formula  symmetry  theory  result
tetragonal KLa2PtO5  P4/mbm  r2SCAN meta-GGA  Pt 5d orbital occupancy per atom 7.9; occupied Pt 5d band centre relative to the VBM -3.32 eV; O 2p orbital occupancy per atom 4.8; occupied O 2p band centre relative to the VBM -2.64 eV
cubic RaCl2  Fm-3m  r²SCAN+rVV10  Cl 3p orbital occupancy per atom 5.8; occupied Cl 3p band centre relative to the VBM -0.72 eV
trigonal LiAc3B2O8  P-3m1  r2SCAN meta-GGA  Ac 6d orbital occupancy per atom 1.1; occupied Ac 6d band centre relative to the VBM -2.47 eV; Ac 5f orbital occupancy per atom 0.4; occupied Ac 5f band centre relative to the VBM -2.06 eV; B 2p orbital occupancy per atom 1.0; occupied B 2p band centre relative to the VBM -4.28 eV
tetragonal PtAu2Zn  P4/mmm  r2SCAN meta-GGA  Pt 5d orbital occupancy per atom 9.3; band center ε_5d − EF of occupied Pt states -2.94 eV; Au 5d orbital occupancy per atom 9.7; band center ε_5d − EF of occupied Au states -4.77 eV; Zn 3d orbital occupancy per atom 10; band center ε_3d − EF of occupied Zn states -7.53 eV
Ca2Ag3In5  Cmc21  r2SCAN meta-GGA  Ag 4d orbital occupancy per atom 9.8; band center ε_4d − EF of occupied Ag states -5.31 eV; In 5s orbital occupancy per atom 1.3; band center ε_5s − EF of occupied In states -5.46 eV; In 5p orbital occupancy per atom 2.4; band center ε_5p − EF of occupied In states -2.63 eV
tetragonal Zr4MoAu3  P4/mmm  r2SCAN meta-GGA  Zr 4d orbital occupancy per atom 3.1; band center ε_4d − EF of occupied Zr states -2.11 eV; Mo 4d orbital occupancy per atom 5.4; band center ε_4d − EF of occupied Mo states -1.56 eV; Au 5d orbital occupancy per atom 9.5; band center ε_5d − EF of occupied Au states -5.24 eV
orthorhombic La2Mg4CuAg  Amm2  r2SCAN meta-GGA  Ag 4d orbital occupancy per atom 9.8; band center ε_4d − EF of occupied Ag states -5.57 eV
tetragonal LaY3Al4  P4/mmm  r2SCAN meta-GGA  Al 3p orbital occupancy per atom 2.1; band center ε_3p − EF of occupied Al states -2.08 eV
orthorhombic RuAsP  Pmn21  r2SCAN meta-GGA  Ru 4d orbital occupancy per atom 7.3; occupied Ru 4d band centre relative to the VBM -2.58 eV; As 4s orbital occupancy per atom 1.6; occupied As 4s band centre relative to the VBM -10.93 eV; As 4p orbital occupancy per atom 3.3; occupied As 4p band centre relative to the VBM -3.53 eV
tetragonal Pd9In2Te  P4/mmm  r2SCAN meta-GGA  Pd 4d orbital occupancy per atom 9.3; band center ε_4d − EF of occupied Pd states -2.57 eV; In 5s orbital occupancy per atom 1.1; band center ε_5s − EF of occupied In states -5.90 eV; In 5p orbital occupancy per atom 1.9; band center ε_5p − EF of occupied In states -3.63 eV
orthorhombic ordered FeTe0.25Se0.75  Amm2  r²SCAN+rVV10  Se 4p orbital occupancy per atom 4.7; occupied Se 4p band centre relative to the VBM -3.86 eV
monoclinic BaMo3O10  P21/c  r2SCAN meta-GGA  Ba 5p orbital occupancy per atom 5.9; occupied Ba 5p band centre relative to the VBM -10.09 eV; Mo 4d orbital occupancy per atom 3.3; occupied Mo 4d band centre relative to the VBM -3.84 eV; O 2p orbital occupancy per atom 4.8; occupied O 2p band centre relative to the VBM -2.13 eV
tetragonal La2Pd4ZnGa3  P-4m2  r2SCAN meta-GGA  La 5d orbital occupancy per atom 2.0; band center ε_5d − EF of occupied La states -2.44 eV; La 4f orbital occupancy per atom 0.2; band center ε_4f − EF of occupied La states -1.87 eV; Pd 4d orbital occupancy per atom 9.3; band center ε_4d − EF of occupied Pd states -3.41 eV
tetragonal CaNiRhP2  I4/mmm  r2SCAN meta-GGA  Ni 3d orbital occupancy per atom 8.8; band center ε_3d − EF of occupied Ni states -2.79 eV; Rh 4d orbital occupancy per atom 8.3; band center ε_4d − EF of occupied Rh states -2.89 eV; P 3p orbital occupancy per atom 3.9; band center ε_3p − EF of occupied P states -4.42 eV
trigonal Hg3MnO2F6  P-3m1  r²SCAN+U+rVV10  F 2p orbital occupancy per atom 5.6; occupied F 2p band centre relative to the VBM -2.95 eV
monoclinic BaPu2Cl8  Cm  r²SCAN+U  Ba 5p orbital occupancy per atom 6.0; occupied Ba 5p band centre relative to the VBM -12.36 eV; Pu 6d orbital occupancy per atom 1.8; Pu 5f orbital occupancy per atom 5.2; occupied Pu 5f band centre relative to the VBM -0.80 eV; Cl 3p orbital occupancy per atom 5.5
orthorhombic TlPbI2Cl  Cmcm  r²SCAN+rVV10  I 5p orbital occupancy per atom 5.3; occupied I 5p band centre relative to the VBM -1.44 eV; Cl 3p orbital occupancy per atom 5.5; occupied Cl 3p band centre relative to the VBM -2.44 eV
cubic Ba2CePtO6  Fm-3m  r2SCAN meta-GGA  Ba 5p orbital occupancy per atom 5.9; occupied Ba 5p band centre relative to the VBM -11.65 eV; Ce 5d orbital occupancy per atom 1.7; occupied Ce 5d band centre relative to the VBM -3.58 eV; Ce 4f orbital occupancy per atom 1.0; occupied Ce 4f band centre relative to the VBM -2.05 eV
Ba3Ca4Ag4  Immm  r2SCAN meta-GGA  Ba 5p orbital occupancy per atom 6.0; band center ε_5p − EF of occupied Ba states -14.46 eV; Ag 4d orbital occupancy per atom 9.9; band center ε_4d − EF of occupied Ag states -4.99 eV
orthorhombic Y5NbRu6  Immm  r2SCAN meta-GGA  Y 4d orbital occupancy per atom 2.1; band center ε_4d − EF of occupied Y states -1.98 eV; Nb 4d orbital occupancy per atom 3.9; band center ε_4d − EF of occupied Nb states -2.52 eV; Ru 4d orbital occupancy per atom 7.4; band center ε_4d − EF of occupied Ru states -1.74 eV
tetragonal MoO(PO4)  P4/n  r²SCAN+U+rVV10  Mo 4d orbital occupancy per atom 3.5; occupied Mo 4d band centre relative to the VBM -4.97 eV; P 3p orbital occupancy per atom 1.0; occupied P 3p band centre relative to the VBM -6.61 eV; O 2p orbital occupancy per atom 4.9; occupied O 2p band centre relative to the VBM -4.27 eV
monoclinic Sc3Ir2Ga4  C2/m  r2SCAN meta-GGA  Ga 4p orbital occupancy per atom 2.4; band center ε_4p − EF of occupied Ga states -3.06 eV
rhombohedral Cs8Ga11Cl  R-3c  r2SCAN meta-GGA  Cs 5p orbital occupancy per atom 5.9; occupied Cs 5p band centre relative to the VBM -9.86 eV; Ga 4s orbital occupancy per atom 1.3; occupied Ga 4s band centre relative to the VBM -4.69 eV; Ga 4p orbital occupancy per atom 2.2; Cl 3p orbital occupancy per atom 5.8
orthorhombic C3H12F3N  Pnma  r²SCAN+rVV10  C 2p orbital occupancy per atom 3.2; occupied C 2p band centre relative to the VBM -2.45 eV; H 1s orbital occupancy per atom 0.7; occupied H 1s band centre relative to the VBM -3.94 eV; N 2p orbital occupancy per atom 3.8; occupied N 2p band centre relative to the VBM -5.58 eV
C16H18FNO2  C2  r²SCAN+rVV10  N 2p orbital occupancy per atom 4.0; occupied N 2p band centre relative to the VBM -6.92 eV; F 2p orbital occupancy per atom 5.2; occupied F 2p band centre relative to the VBM -5.77 eV
CaNiIrP2  I-4m2  r2SCAN meta-GGA  Ni 3d orbital occupancy per atom 8.9; band center ε_3d − EF of occupied Ni states -2.37 eV; Ir 5d orbital occupancy per atom 8.2; band center ε_5d − EF of occupied Ir states -3.88 eV; P 3p orbital occupancy per atom 3.8; band center ε_3p − EF of occupied P states -5.42 eV
triclinic C11H23FeN2SSi2  P-1  r²SCAN+rVV10  Si 3p orbital occupancy per atom 1.5; occupied Si 3p band centre relative to the VBM -3.21 eV; C 2p orbital occupancy per atom 3.3; occupied C 2p band centre relative to the VBM -4.43 eV; S 3p orbital occupancy per atom 4.8; occupied S 3p band centre relative to the VBM -1.59 eV
monoclinic Na3LaU2Se6  C2/m  r²SCAN+rVV10  La 5d orbital occupancy per atom 1.8; La 4f orbital occupancy per atom 0.2; occupied La 4f band centre relative to the VBM -2.68 eV; U 6d orbital occupancy per atom 2.0; U 5f orbital occupancy per atom 3.1; occupied U 5f band centre relative to the VBM -0.43 eV
triclinic C10H8Cl4CuN2  P-1  r²SCAN+rVV10  C 2p orbital occupancy per atom 2.7; occupied C 2p band centre relative to the VBM -5.49 eV; Cl 3p orbital occupancy per atom 5.3; occupied Cl 3p band centre relative to the VBM -2.46 eV
monoclinic KPO3  P21/c  r2SCAN meta-GGA  K 3p orbital occupancy per atom 6.0; occupied K 3p band centre relative to the VBM -10.50 eV; P 3p orbital occupancy per atom 1.2; occupied P 3p band centre relative to the VBM -5.10 eV; O 2p orbital occupancy per atom 5.0; occupied O 2p band centre relative to the VBM -2.39 eV
tetragonal Ba2Ca2Sb2O  I4/mmm  r²SCAN+rVV10  O 2p orbital occupancy per atom 5.4; occupied O 2p band centre relative to the VBM -3.19 eV
monoclinic PbYbBr4  P2/m  r²SCAN+rVV10  Yb 4f orbital occupancy per atom 13.9; occupied Yb 4f band centre relative to the VBM -0.08 eV; Br 4p orbital occupancy per atom 5.3; occupied Br 4p band centre relative to the VBM -5.07 eV